{"formula": "cubic Cu2Cr3IrSe8(1 0 0)", "sg": "P4_332, no. 212", "xc": "r2SCAN", "workfunction [eV]": 5.4}
{"formula": "hexagonal Ni5AlGe3(10-10)", "sg": "P6_3/mcm, no. 193", "case": "non-spin-polarized", "xc": "r2SCAN", "workfunction [eV]": 4.8}
{"formula": "rhombohedral La2BiS(10-14)", "sg": "R-3m, no. 166", "xc": "r2SCAN+rVV10", "workfunction [eV]": 3.0}
{"formula": "TiFeCo", "sg": "Imma", "case": "(121) surface", "xc": "r2SCAN", "workfunction [eV]": 4.3}
{"formula": "orthorhombic Mn7Si2B6(0 0 1)", "sg": "Pmmn, no. 59", "xc": "r2SCAN", "workfunction [eV]": 4.2}
{"formula": "Mn3FeCo4Sb2", "sg": "I4/mmm", "case": "(001) surface", "xc": "r2SCAN", "workfunction [eV]": 4.2}
{"formula": "hexagonal Co3Si(30-31)", "sg": "P6_3/mmc, no. 194", "xc": "r2SCAN", "workfunction [eV]": 4.6}
{"formula": "orthorhombic Ni5Te3(1 0 2)", "sg": "Pmmn, no. 59", "case": "non-spin-polarized", "xc": "r2SCAN", "workfunction [eV]": 4.4}